According to GGA-PBEsol, the band of the antisymmetric Si-N stretch of NH2 bonded to two Si (mixed with the bend of NH bonded to two Si; 2 modes per cell) at the reacting site after the step N-MoF5* + N2H4 → N-MoF4(NHNH2)* + HF (earlier: MoF6 binds at N-H and loses F as HF; one surface proton had also moved) on (0001)-oriented β-Si₃N₄ with 6.0 NH₂ and 6.0 NH surface species per nm² (in-plane cell area of 1.5 nm²) (remark: not checked against measurements; the product may have lower forms; less sure, as it couples to atoms that were held) has an integrated IR absorption intensity per cell, polarised along the surface normal of 3.2 km/mol.
According to rev-vdW-DF2 on r2SCAN+rVV10 geometries, one Pb atom on free-standing monolayer 1H-WSe2 with a vacancy of one W and three of its Se neighbours (cut from the upper face) (remark: not checked against measurements; leaving the opening costs more) has a through-sheet diffusion barrier from above, starting at the landing site of 1.16 eV, an activation energy for passing through the sheet from below, starting from the landing site of 1.17 eV and an activation energy for penetration of the sheet from its lowest-energy site of 1.26 eV.
According to HSE, O-vacancy defect in an a-In-Ga-O film composition of In:Ga = 1:1 (atomic) (mean of 6 O sites, each with 2 In + 1 Ga nearest neighbours) (remark: a learned potential made the glass; not checked against measurements) has a lowest single-step vacancy migration energy, charge state +2 of 0.67 eV.
According to RPBE//rev-vdW-DF2, EtCp(ads) + O(ads) → cyclo[C(CHCH₃)CHCHCHCH](ads) + OH(ads) on Rh(100) (remark: a lower path, on which other bonds change too, may exist) has a reaction barrier referenced to the separately adsorbed reactants of 0.86 eV.
At the HSE level, interstitial O near the interface of amorphous SiO₂ on amorphous InGaZnO₄ (model 2) (in amorphous SiO₂, 1.1 Å away from interface 2, relaxed coordination 1 × In + 1 × O in charge state +1 and 3 × In in charge state -2) (remark: one site in one model; the defect moves or rebonds away from this site) shows a net spin polarization N↑ − N↓ in charge state -1 of 1 Bohr magnetons, a nearest-neighbor distance of the O atom, to In, charge state -1 of 2.099 Å, an IAO partial charge on O (charge state -1) of -0.45 e and a peak single-atom spin from Hirshfeld population analysis, on O, in the -1 charge state of 0.86 Bohr magnetons.
At the rev-vdW-DF2//r2SCAN+rVV10 level, the etch step (*O)3Si(OH) + HF(g) + H2O(g) → (*O)2SiF(OH) + *OH + H2O(g) (HF breaking the Si-O back bond, with H2O as the proton's relay) on a-SiO₂ with 2.1 OSiMe3/nm² and 2.1 OH/nm² (four-coordinate Si site, Si-O = 1.60/1.61/1.62/1.65 Å in the initial state, 1.61 Å bond dissociates, 1.45 nm² periodic cell) (remark: r2SCAN+rVV10 missed its lab check on barriers; a better way to the gas may need less; a higher saddle may lie on the way; a lower path may exist; one patch of a glass that a learned potential made; one site of one small amorphous model) shows an overall energy barrier (largest increase from any state to a subsequent one, including desorption) of 1.93 eV.
According to PBE0-D3(BJ)/SMD//B3LYP-D4, the cleavage of the Si–O bond by aqueous OH⁻ in the Si(OSiH₃)F₂-OSiH₃ cluster model of SiO₂ (second alternative to the lowest reaction path found, via an associative mechanism, 6 extra explicit waters, c(etchant) = 1 mol/L) (remark: this method missed its lab check) has a free energy of activation ΔG_act (25 °C, max. rise from reactants or any prior minimum) of 63.1 kJ mol⁻¹.
At the r2SCAN with a full core hole level, an O atom (neighbours Ga at 1.82 Å (which has 4 O), Zn at 1.93 Å (4 O), Zn at 1.93 Å (5 O)) in amorphous 1:3:6 indium-gallium-zinc oxide (sample 6, generated by quenching, no defect introduced, smeared by 1 eV, energy axis anchored to the peak position measured for ZnO) (remark: such values missed their lab check; a learned potential made the glass) shows a leading-edge position of the O K-edge XAS at σ_abs = 0.25 Mb of 532.22 eV, an O K-edge absorption centroid position in the 528–548 eV window of 538.86 eV, an O K-edge XANES peak energy (peak 1 of 3) of 534.6 eV, an energy of the 2nd of 3 peaks in the O K-edge XANES of 537.8 eV and an oxygen K-edge NEXAFS peak position (3rd peak out of 3) of 543.8 eV.
According to GGA-PBEsol, randomly distributed Ta_Al substitutional defects in ruthenium aluminide (space group Pm3̄m) (concentration 24% on the aluminum sublattice, 11.8 per 100 sites overall) has a density of states at the Fermi level of 0.55 states/(eV atom).
At the r²SCAN level, Ga at the Σ17 (530)[001] symmetric tilt grain boundary in bcc Mo (most stable site, one solute atom per 0.87 nm²) shows a nearest Mo neighbour distance from the Ga solute of 2.50 Å, a Bader charge on the Ga solute atom of -0.38 e and a Voronoi cell volume of the Ga solute of 16.0 Å3.
According to r2SCAN on HSE06 geometries, an Ir_Zn center in zinc oxide (charge +2, spin 1/2, about Cs symmetry, nucleus: O with 4 Zn at 1.94 to 1.98 Å, 3.93 Å from the atom with the most spin) (remark: sensitive to the k-mesh; rough, as it's sensitive to the k-mesh; in a test radical the isotropic part was over 25% off the all-electron value) has an isotropic part of the ¹⁷O hyperfine tensor of -6.30 MHz and an anisotropic ¹⁷O hyperfine coupling constant b (A∥ = a + 2b) of -1.45 MHz.
According to r2SCAN+rVV10, a shorted capacitor of polar (Pca21) Hf0.5Zr0.5O2 (111) between Ru(0001) electrodes (6 cation planes thick, ordered alloy, hcp Ru strained to fit the film, abrupt single-domain model, polarization counted from cubic fluorite, with Ge in place of all the outermost cations at its top interface, polarized toward the top interface, at the interface that the polarization points toward) (remark: not checked against measurements; the film became distorted at an interface; the film reconstructed here) has a N_contacts/A for O(film)–Ru(electrode) of 13.3 per nm², a shortest distance from a film oxygen atom to an electrode ruthenium atom of 2.00 Å, an average O(film)–Ru(electrode) contact distance of 2.07 Å, a N_contacts/A for Ge(film)–Ru(electrode) of 15.5 per nm², a shortest distance from a film germanium atom to an electrode ruthenium atom of 2.46 Å and an average Ge(film)–Ru(electrode) contact distance of 2.82 Å.